Calculated properties

Zn₂CoMnO₄ (space group Pm), start: HSE06
functional: spin-polarised G0W0@HSE06 (with r2SCAN+U's spin-orbit coupling added)
band gap by G0W0 from HSE06 with spin-orbit coupling: 1.85 eV
splitting of the conduction edge between the spins by G0W0 from HSE06 with spin-orbit coupling: 0.14 eV
margin from the conduction edge up to the lowest empty d level by G0W0 from HSE06 with spin-orbit coupling: 2.82 eV